First-principles data

Compound & Case & Method & Remark & Result \\
\hline
HCOOH* dissociating to COOH* + H* on Ru(0001) at 1.3 chd/nm² & 1.59 nm² cell, chd: 1,3-cyclohexadiene & harmonic transition-state theory on r²SCAN+rVV10//rev-vdW-DF2 & the same calculation in rev-vdW-DF2 missed its lab check on clean surfaces' barriers; the search may have missed a lower arrangement of the layer & log10 of the forward rate constant in s⁻¹ at 200 °C 13.0; log10 of the forward rate constant in s⁻¹ at 300 °C 13.1; log10 of the forward rate constant in s⁻¹ at 400 °C 13.0; log10 of the backward rate constant in site⁻¹ s⁻¹ at 300 °C and unit coverages 4.8 \\
oxygen-assisted abstraction Rh(CH$_2$CHCH$_2$)(CO)$_2$* + O* → Rh(CO)$_2$* + CH$_2$CHCH$_2$O* on Rh(111) precovered with 7.9 O per nm² & simulation cell of 1.01 nm² in the surface plane & harmonic transition-state theory on r²SCAN+rVV10//rev-vdW-DF2 & the same calculation in rev-vdW-DF2 missed its lab check on clean surfaces' barriers; the layer rearranges into a higher form than its reference, and a lower one may exist; the barrier may be too high, as the path starts above the reactants' lowest state; the search may have missed a lower arrangement of the layer; the barrier may be too low, as DFT didn't follow the whole path; DFT didn't follow the whole path; the slab's lower magnetic state isn't used; may be too fast, as any rise to the separated fragments isn't counted & log10 of the forward rate constant in site⁻¹ s⁻¹ at 200 °C and unit coverages -13.8; log10 of the forward rate constant in site⁻¹ s⁻¹ at 300 °C and unit coverages -8.9; log10 of the forward rate constant in site⁻¹ s⁻¹ at 400 °C and unit coverages -5.4 \\
surface reaction SiCl$_4$(ads) → SiCl$_3$(ads) + Cl(ads) on Co/Si-terminated CoSi(100) initially covered with PF$_3$ at 3.4 per nm² & simulation cell of 1.17 nm² in the surface plane & harmonic transition-state theory on RPBE//rev-vdW-DF2 & DFT didn't follow the whole path; may be too fast, as any rise to the separated fragments isn't counted; the reactant is unbound in this method, so this means little & log10 of the forward rate constant in s⁻¹ at 200 °C 1.4; log10 of the forward rate constant in s⁻¹ at 300 °C 3.2; log10 of the forward rate constant in s⁻¹ at 400 °C 4.5 \\
the reaction Ir(CH2CHCHCH2)(Cp)* → Ir(CH2CHCHCH2)* + (Cp)* on Ir(111) precovered with 7.4 O per nm² & 1.61 nm² cell & harmonic transition-state theory on RPBE//rev-vdW-DF2 & DFT didn't follow the whole path; may be too fast, as any rise to the separated fragments isn't counted; the reactant is unbound in this method, so this means little & log10 of the forward rate constant in s⁻¹ at 200 °C -3.1; log10 of the forward rate constant in s⁻¹ at 300 °C -0.2; log10 of the forward rate constant in s⁻¹ at 400 °C 1.9 \\
N$_2$H$_4$* → NH$_2$NH* + H* on Mo(321) precovered with 10.8 F/nm² & simulation cell of 1.11 nm² in the surface plane & harmonic transition-state theory on rev-vdW-DF2 & this method missed its lab check on clean surfaces' barriers; the layer rearranges into a higher form than its reference, and a lower one may exist & log10 of the forward rate constant in s⁻¹ at 200 °C 5.2; log10 of the forward rate constant in s⁻¹ at 300 °C 6.4; log10 of the forward rate constant in s⁻¹ at 400 °C 7.3 \\
surface reaction Si$_3$H$_8$* → SiH$_3$SiH$_2$SiH$_2$* + H* over NiSi(111) (Ni/Si termination) at a Me-amd coverage of 1.9 per nm² & 1.54 nm² cell, Me-amd: N,N'-dimethylacetamidinate & harmonic transition-state theory on r²SCAN+rVV10//rev-vdW-DF2 & the same calculation in rev-vdW-DF2 missed its lab check on clean surfaces' barriers; the layer rearranges into a higher form than its reference, and a lower one may exist; an adsorbed state may be short-lived; it may split as it lands; the search may have missed a lower arrangement of the layer; the saddle is mainly another motion than the bond's breaking; may be too fast, as any rise to the separated fragments isn't counted; a reactant or product has no intact minimum & log10 of the forward rate constant in s⁻¹ at 200 °C 9.0; log10 of the forward rate constant in s⁻¹ at 300 °C 9.5; log10 of the forward rate constant in s⁻¹ at 400 °C 9.8 \\
the reaction Al(C2H5)2(EtCp)* → Al(C2H5)(EtCp)* + C2H5* on Al-terminated Ni2Al3(10-11) & - & harmonic transition-state theory on r²SCAN+rVV10//rev-vdW-DF2 & the same calculation in rev-vdW-DF2 missed its lab check on barriers; an adsorbate's ring lies on the surface, and has nearly left its metal & log10 of the forward rate constant in s⁻¹ at 200 °C 3.8; log10 of the forward rate constant in s⁻¹ at 300 °C 5.2; log10 of the forward rate constant in s⁻¹ at 400 °C 6.2; log10 of the backward rate constant in site⁻¹ s⁻¹ at 300 °C and unit coverages 0.7 \\
TaBr$_5$* → TaBr$_4$* + Br* on Al-terminated Al$_3$Ta(110) with 17.2 Al/nm² preadsorbed & simulation cell of 1.4 nm² in the surface plane & harmonic transition-state theory on rev-vdW-DF2 & this method missed its lab check on clean surfaces' barriers; the saddle has no imaginary mode on a rigid slab; may be too fast, as any rise to the separated fragments isn't counted & log10 of the forward rate constant in s⁻¹ at 200 °C 9.9; log10 of the forward rate constant in s⁻¹ at 300 °C 10.2; log10 of the forward rate constant in s⁻¹ at 400 °C 10.5; log10 of the reaction probability per gas-surface collision at 300 °C 0.0 \\
HfBr$_4$(ads) → HfBr$_3$(ads) + Br(ads) on HfSi(210) (Si termination, b < c < a setting) & - & harmonic transition-state theory on optB88-vdW//rev-vdW-DF2 & the same calculation in rev-vdW-DF2 missed its lab check on barriers & log10 of the forward rate constant in s⁻¹ at 200 °C 8.3; log10 of the forward rate constant in s⁻¹ at 300 °C 9.1; log10 of the forward rate constant in s⁻¹ at 400 °C 9.6; log10 of the backward rate constant in site⁻¹ s⁻¹ at 300 °C and unit coverages 7.8; log10 of the reaction probability per gas-surface collision at 300 °C 0.0 \\
dissociation of adsorbed SiH$_2$Cl$_2$ into adsorbed SiH$_2$Cl and Cl on the I-covered, Si-terminated Mo$_3$Si(110) surface (5.9 I nm⁻²) & simulation cell of 1.35 nm² in the surface plane & harmonic transition-state theory on optB88-vdW//rev-vdW-DF2 & the same calculation in rev-vdW-DF2 missed its lab check on clean surfaces' barriers; an adsorbed state may be short-lived; the saddle has no imaginary mode on a rigid slab; the layer rearranges into a higher form than its reference, and a lower one may exist; DFT didn't follow the whole path & log10 of the forward rate constant in s⁻¹ at 200 °C -9.5; log10 of the forward rate constant in s⁻¹ at 300 °C -5.9; log10 of the forward rate constant in s⁻¹ at 400 °C -3.4 \\
the reaction AlI2* → AlI* + I* on Al/Cu-terminated θ-CuAl2(101) & - & harmonic transition-state theory on rev-vdW-DF2 & this method missed its lab check on barriers & log10 of the forward rate constant in s⁻¹ at 200 °C 9.9; log10 of the forward rate constant in s⁻¹ at 300 °C 10.4; log10 of the forward rate constant in s⁻¹ at 400 °C 10.7; log10 of the backward rate constant in site⁻¹ s⁻¹ at 300 °C and unit coverages 8.3 \\
reaction Ta((CH3)3CN)(N(CH3)2)2(NH)* → Ta((CH3)3CN)(N(CH3)2)(NH)* + N(CH3)2* on N-terminated ε-TaN(10-11) & - & harmonic transition-state theory on r²SCAN+rVV10//rev-vdW-DF2 & the same calculation in rev-vdW-DF2 missed its lab check on barriers & log10 of the forward rate constant in s⁻¹ at 200 °C 6.5; log10 of the forward rate constant in s⁻¹ at 300 °C 7.4; log10 of the forward rate constant in s⁻¹ at 400 °C 8.1; log10 of the backward rate constant in site⁻¹ s⁻¹ at 300 °C and unit coverages -5.6 \\
Al(C$_2$H$_5$)$_3$* dissociation into Al(C$_2$H$_5$)$_2$* and C$_2$H$_5$* on the Al/Co-terminated CoAl(110) surface & - & harmonic transition-state theory on RPBE//rev-vdW-DF2 & no saddle, as the path falls straight to the products & log10 of the forward rate constant in s⁻¹ at 200 °C 10.0; log10 of the forward rate constant in s⁻¹ at 300 °C 10.4; log10 of the forward rate constant in s⁻¹ at 400 °C 10.7; log10 of the backward rate constant in site⁻¹ s⁻¹ at 300 °C and unit coverages 6.5; log10 of the reaction probability per gas-surface collision at 300 °C -6.3 \\
Ta(CH$_3$)$_3$Cl$_2$* dissociation to Ta(CH$_2$)(CH$_3$)$_2$Cl$_2$* + H* on the (10-12) face of Si-terminated TaSi$_2$ carrying 6.5 CH$_3$ per nm² & simulation cell of 1.53 nm² in the surface plane & harmonic transition-state theory on RPBE//rev-vdW-DF2 & the surface itself rearranges; the layer rearranges into a higher form than its reference, and a lower one may exist; a lower path, on which other bonds change too, may exist; may be too fast, as any rise to the separated fragments isn't counted; the reactant is unbound in this method, so this means little & log10 of the forward rate constant in s⁻¹ at 200 °C -32.7; log10 of the forward rate constant in s⁻¹ at 300 °C -25.6; log10 of the forward rate constant in s⁻¹ at 400 °C -20.6 \\
reaction Al(C2H5)3* → Al(C2H5)2* + C2H5* on Al-terminated RuAl(100) precovered with 2.5 (EtCp) per nm² & simulation cell of 1.61 nm² in the surface plane & harmonic transition-state theory on optB88-vdW//rev-vdW-DF2 & the same calculation in rev-vdW-DF2 missed its lab check on clean surfaces' barriers; the barrier may be far too high, as the path may not begin at the reactant's lowest pose; the layer rearranges into a higher form than its reference, and a lower one may exist; the search may have missed a lower arrangement of the layer; no saddle, and the path may rise further; may be too fast, as any rise to the separated fragments isn't counted & log10 of the forward rate constant in s⁻¹ at 200 °C 1.0; log10 of the forward rate constant in s⁻¹ at 300 °C 2.7; log10 of the forward rate constant in s⁻¹ at 400 °C 4.0 \\
the reaction Cu(Me-amd)* + H* → Cu* + HMe-amd* on Al/Cu-terminated η2-CuAl(001) (axes b < c < a) & HMe-amd: N,N'-dimethylacetamidine, Me-amd: N,N'-dimethylacetamidinate & harmonic transition-state theory on r²SCAN+rVV10//rev-vdW-DF2 & the same calculation in rev-vdW-DF2 missed its lab check on barriers; the saddle is only one stage's, and another may be higher; DFT didn't follow the whole path & log10 of the forward rate constant in site⁻¹ s⁻¹ at 200 °C and unit coverages -5.3; log10 of the forward rate constant in site⁻¹ s⁻¹ at 300 °C and unit coverages -2.3; log10 of the forward rate constant in site⁻¹ s⁻¹ at 400 °C and unit coverages -0.1; log10 of the backward rate constant in site⁻¹ s⁻¹ at 300 °C and unit coverages 2.9 \\
Co(PF$_3$)$_2$* dissociation into Co(PF$_3$)* and PF$_3$* on the Co/Si-terminated CoSi$_2$(110) surface & - & harmonic transition-state theory on r²SCAN+rVV10//rev-vdW-DF2 & the same calculation in rev-vdW-DF2 missed its lab check on barriers & log10 of the forward rate constant in s⁻¹ at 200 °C 8.2; log10 of the forward rate constant in s⁻¹ at 300 °C 9.0; log10 of the forward rate constant in s⁻¹ at 400 °C 9.6; log10 of the backward rate constant in site⁻¹ s⁻¹ at 300 °C and unit coverages -7.2 \\
conversion of the ring species cyclo[C(CH$_3$)N(CH$_3$)SiHN(CH$_3$)]* to cyclo[C(CH$_3$)N(CH$_3$)SiN(CH$_3$)]* with release of H* onto Ni(111) & - & harmonic transition-state theory on rev-vdW-DF2 & this method missed its lab check on barriers; the barrier may be far too high, as the top wasn't joined to the reactant; no saddle, as the path falls straight to the products & log10 of the forward rate constant in s⁻¹ at 200 °C 9.1; log10 of the forward rate constant in s⁻¹ at 300 °C 9.6; log10 of the forward rate constant in s⁻¹ at 400 °C 9.9; log10 of the backward rate constant in site⁻¹ s⁻¹ at 300 °C and unit coverages 5.8 \\
MoN(PF$_3$)$_3$* → Mo(PF$_3$)$_3$* + N* on the Mo/N-terminated β-Mo$_2$N(001) surface & - & harmonic transition-state theory on rev-vdW-DF2 & this method missed its lab check on barriers; the program warned about an electronic state & log10 of the forward rate constant in s⁻¹ at 200 °C 11.5; log10 of the forward rate constant in s⁻¹ at 300 °C 11.8; log10 of the forward rate constant in s⁻¹ at 400 °C 12.0 \\
reaction SiH$_3$N(CH$_3$)$_2$* → SiH$_2$N(CH$_3$)$_2$* + H* on Si-terminated tetragonal MoSi$_2$(112) precovered with 2.4 (CH$_3$)$_3$CN per nm² & simulation cell of 1.65 nm² in the surface plane & harmonic transition-state theory on optB88-vdW//rev-vdW-DF2 & the same calculation in rev-vdW-DF2 missed its lab check on clean surfaces' barriers; may be too fast, as any rise to the separated fragments isn't counted & log10 of the forward rate constant in s⁻¹ at 200 °C -1.9; log10 of the forward rate constant in s⁻¹ at 300 °C 0.3; log10 of the forward rate constant in s⁻¹ at 400 °C 1.8; decadic logarithm of the reactive sticking coefficient at 300 °C in the absence of blocking by the layer -11.6 \\
bond scission Al(CH$_3$)$_2$Cl* → Al(CH$_3$)$_2$* + Cl* on Al/Ni-terminated NiAl(110) bearing 2.4 coadsorbed dimethylaminopropoxide (dmap) per nm² & 1.64 nm² cell, dmap: 1-dimethylamino-2-propoxide & harmonic transition-state theory on rev-vdW-DF2 & this method missed its lab check on clean surfaces' barriers; the layer has a lower arrangement that the search missed; may be too fast, as any rise to the separated fragments isn't counted & log10 of the forward rate constant in s⁻¹ at 200 °C 10.1; log10 of the forward rate constant in s⁻¹ at 300 °C 10.5; log10 of the forward rate constant in s⁻¹ at 400 °C 10.9 \\
reaction Si$_2$H$_6$* → SiH$_3$SiH$_2$* + H* on Ru/Si-terminated CsCl-type RuSi(110) with 6.2 CO per nm² preadsorbed & simulation cell of 0.97 nm² in the surface plane & harmonic transition-state theory on rev-vdW-DF2 & this method missed its lab check on clean surfaces' barriers; an adsorbate has partly split; an adsorbed state may be short-lived; it may split as it lands; the saddle has no imaginary mode on a rigid slab & log10 of the forward rate constant in s⁻¹ at 200 °C 12.1; log10 of the forward rate constant in s⁻¹ at 300 °C 12.4; log10 of the forward rate constant in s⁻¹ at 400 °C 12.7 \\
formation of Al(CH$_3$)$_2$* and Cl* from Al(CH$_3$)$_2$Cl* on the Al/Ir-terminated IrAl(110) slab with Al preadsorbed at an areal density of 3.9 nm⁻² & simulation cell of 1.02 nm² in the surface plane & harmonic transition-state theory on optB88-vdW//rev-vdW-DF2 & the same calculation in rev-vdW-DF2 missed its lab check on clean surfaces' barriers; it may split as it lands; may be too fast, as any rise to the separated fragments isn't counted & log10 of the forward rate constant in s⁻¹ at 200 °C 9.3; log10 of the forward rate constant in s⁻¹ at 300 °C 10.0; log10 of the forward rate constant in s⁻¹ at 400 °C 10.5 \\
reaction Ti(CH3)2(Cp)* → Ti(CH3)2* + (Cp)* on Si/Ti-terminated Ti5Si3(0001) & - & harmonic transition-state theory on r²SCAN+rVV10//rev-vdW-DF2 & the same calculation in rev-vdW-DF2 missed its lab check on barriers; run without spin, with rev-vdW-DF2's change with spin added; the program warned about an electronic state; the saddle has no imaginary mode on a rigid slab; the barrier may be far too high, as the path may not begin at the reactant's lowest pose; an earlier saddle may be higher & log10 of the forward rate constant in s⁻¹ at 200 °C 6.0; log10 of the forward rate constant in s⁻¹ at 300 °C 7.2; log10 of the forward rate constant in s⁻¹ at 400 °C 8.1; log10 of the backward rate constant in site⁻¹ s⁻¹ at 300 °C and unit coverages 7.2 \\
dissociation of adsorbed Pt(CO) into adsorbed Pt and adsorbed CO on Si-terminated PtSi(011) (axes b < a < c) precovered with 15.8 Si atoms/nm² & simulation cell of 1.58 nm² in the surface plane & harmonic transition-state theory on r²SCAN+rVV10//rev-vdW-DF2 & the same calculation in rev-vdW-DF2 missed its lab check on clean surfaces' barriers; the surface itself rearranges; the search may have missed a lower arrangement of the layer & log10 of the forward rate constant in s⁻¹ at 200 °C -1.8; log10 of the forward rate constant in s⁻¹ at 300 °C 1.0; log10 of the forward rate constant in s⁻¹ at 400 °C 2.9; log10 of the backward rate constant in site⁻¹ s⁻¹ at 300 °C and unit coverages 6.6 \\
reaction TiCpCl3* → Ti(cyclo[CCHCHCHCH])Cl3* + H* on Al-terminated γ-TiAl(110) precovered with 3.7 CH3CH(CH2)CH3 per nm² & simulation cell of 1.37 nm² in the surface plane & harmonic transition-state theory on rev-vdW-DF2 & this method missed its lab check on clean surfaces' barriers; the surface itself rearranges; the layer rearranges into a higher form than its reference, and a lower one may exist; may include a further rebuilding of the surface; may be too fast, as any rise to the separated fragments isn't counted & log10 of the forward rate constant in s⁻¹ at 200 °C -5.8; log10 of the forward rate constant in s⁻¹ at 300 °C -2.8; log10 of the forward rate constant in s⁻¹ at 400 °C -0.6; decadic logarithm of the reactive sticking coefficient at 300 °C in the absence of blocking by the layer -15.9 \\
the reaction Zn(acac)* → Zn* + acac* on Pt(111) & acac: acetylacetonate & harmonic transition-state theory on optB88-vdW//rev-vdW-DF2 & the same calculation in rev-vdW-DF2 missed its lab check on barriers & log10 of the forward rate constant in s⁻¹ at 200 °C 2.0; log10 of the forward rate constant in s⁻¹ at 300 °C 4.0; log10 of the forward rate constant in s⁻¹ at 400 °C 5.3; log10 of the backward rate constant in site⁻¹ s⁻¹ at 300 °C and unit coverages 12.4 \\
reaction SiH$_3$CH$_3$* → SiH$_2$CH$_3$* + H* on Ni-terminated δ-Ni$_2$Si(100) (axes b < a < c) precovered with 13.4 Si per nm² & simulation cell of 1.05 nm² in the surface plane & harmonic transition-state theory on optB88-vdW//rev-vdW-DF2 & the same calculation in rev-vdW-DF2 missed its lab check on clean surfaces' barriers; the surface itself rearranges & log10 of the forward rate constant in s⁻¹ at 200 °C 4.4; log10 of the forward rate constant in s⁻¹ at 300 °C 5.7; log10 of the forward rate constant in s⁻¹ at 400 °C 6.6; log10 of the backward rate constant in site⁻¹ s⁻¹ at 300 °C and unit coverages -3.4; log10 of the reaction probability per gas-surface collision at 300 °C -5.4 \\